Simulation summary

compound & symmetry & functional & remark & E_mix (ref. Ni3Cu and Co3Cu, both R-3m) [meV/atom] \\
\hline
Co5NiCu2 & P2/m, monoclinic & LDA & doubtful: it includes the strain energy of another functional's geometry & 11.28 \\